Calculated properties

## free-standing (111) slab of nonpolar orthorhombic (Pbcn) Hf0.5Zr0.5O2 with 5 cation layers, (hkl) in the 4.9 × 5.7 × 5.2 Å cell setting, Hf/Zr ordered in alternate planes, in-plane ε_xx = ε_yy = -1.5%, no adsorbates
r²SCAN+rVV10 results
remark: not checked against measurements; it may have no barrier to the lower form; only metastable
mean bond length in cation layer 1 (counted from the polarization's positive face): 2.098 Å
mean bond length in cation layer 2 (counted from the polarization's positive face): 2.116 Å
mean bond length in cation layer 3 (counted from the polarization's positive face): 2.110 Å
mean bond length in cation layer 4 (counted from the polarization's positive face): 2.102 Å
mean bond length in cation layer 5 (counted from the polarization's positive face): 2.085 Å